Simulation summary

| Formula | Symmetry | System | Theory | Remark | Result |
|---|---|---|---|---|---|
| amorphous In-Zn oxide (In:Zn = 1:2) | - | Zn atom (bonded to 4 O; 3.87 Å from the defect) at an O vacancy holding two H (charge +2; as one H on metal and a hydroxyl; the missing O was bonded to 1 In and 3 Zn; nearest metals Zn at 1.7 Å, In at 1.9 Å, Zn at 2.2 Å, Zn at 2.7 Å and In at 3.3 Å) | r²SCAN | such values missed their lab check; a learned potential made the glass; the sign means little, as η is near 1 | ⁶⁷Zn quadrupolar coupling constant C_Q -13.3 MHz; asymmetry parameter η of the electric field gradient tensor 0.97 |
| amorphous indium-gallium oxide (1:5 In:Ga) | - | O atom (neighbours Ga at 1.80 Å (which has 4 O), Ga at 1.93 Å (5 O), Ga at 1.93 Å (4 O); 3.21 Å from the defect) at interstitial H (charge -1; as H on metal; nearest metals Ga at 1.5 Å, Ga at 2.3 Å, Ga at 2.9 Å, Ga at 3.3 Å and In at 3.4 Å) | LAK ΔSCF on r2SCAN geometries | not checked against measurements; a learned potential made the glass; usually not the lowest form at this charge; without the cell's charged background, about 0.2 eV higher per unit of positive charge | ΔBE(O 1s) relative to the O mean in the defect-free film 0.25 eV |
| Ag at the symmetric [1-100] tilt grain boundary with (11-24) boundary plane in hcp Ru | - | 1 solute atom per 0.65 nm² | r²SCAN | not checked against measurements; the host has moments that may be an artifact | ΔE_seg,FS from substitutional bulk Ru, minimum-energy site on either fracture surface, negative if bound -2.65 eV |
| InAs | F-43m | uniaxial tension along [100] superimposed on a constant hydrostatic pressure of 8 GPa, other stress components relaxed, stress and strain relative to the hydrostatic state | r²SCAN | - | true stress at 15% elongation 10.3 GPa; true stress at 17.5% elongation 12.4 GPa |
| Mn at the Ir(111)/TiN(001) coincidence interface | - | interfacial solute density of one atom per 1.02 nm², 16:11 surface cells in coincidence at 4.3°, TiN side strained by 3.6% and 0.3% | GGA-PBEsol | the same calculation in r2SCAN missed its lab check; an idealized interface, with no sites tried inside the TiN | Rice-Wang change in work of separation per solute atom, solute on the TiN fracture surface (negative if embrittling) 3.23 eV |
| hydroxylated m-HfO2(-111) with 2.3 terminal and 2.3 bridging OH groups per nm² | - | band of the Hf-O stretch of OH bonded to two Hf (one mode per cell) at the reacting site before the step O-MoF5* + H2O → O-MoF4(OH)* + HF (earlier: MoF6 binds at O-H and loses F as HF), slab model with a cell area of 1.3 nm² | r2SCAN+rVV10 | other bonds also changed, which the equation doesn't show | bond length averaged over the stretching bonds 2.080 Å; Cartesian IFC between the bonded atoms in the bond direction 9.4 eV/Å² |
| Langmuir–Hinshelwood step Ta(CH3)3Cl2* + Al* → Ta(CH3)3Cl* + AlCl* on Al-precovered (17.2 Al per nm²), Al-terminated Al3Ta(110) | - | periodic surface cell of 1.4 square nanometres | harmonic transition-state theory on RPBE//rev-vdW-DF2 | a lower path, on which other bonds change too, may exist; may be too fast, as any rise to the separated fragments isn't counted | log10(kf/s⁻¹) at 200 °C, per site at unit coverages 0.9; log10(kf/s⁻¹) at 300 °C, per site at unit coverages 2.7; log10(kf/s⁻¹) at 400 °C, per site at unit coverages 4.0 |
| amorphous Si-O-C network in which 9% of the atoms are C and none are H (model stoichiometry Si42C10O64) | - | reaction Si-O + HBr → Si-Br + H-O of one molecule with one Si-O bond, for one 1.65 Å Si–O bond selected for low transition-state energy, attacked Si coordinated by 3 O and 1 C, leaving O by 2 Si, Si–O–Si angle 92° | transition-state theory on r2SCAN+rVV10 | not checked against measurements; the glass is a bond-switching model; the highest of 2 saddles; no tunnelling or back reaction | decadic logarithm of the kinetic prefactor in s⁻¹ with the zero-point vibrational term at 900 °C 12.5 |